Simulation summary

Na2Cu3Ge4O12 [P-1]; DFT-r2SCAN (remark: the magnetic order is undecided); net moment 0.0 μB/atom